As2CuGa3Te2 (P-4m2, tetragonal); r2SCAN meta-GGA; calculated minimum vertical band gap: 0.346 eV
orthorhombic osmium diboride, (001) plane strained biaxially by -1%; WC; near-Fermi-level density of states (DOS, window half-width ≈ 0.2 eV): 0.198 states/eV per atom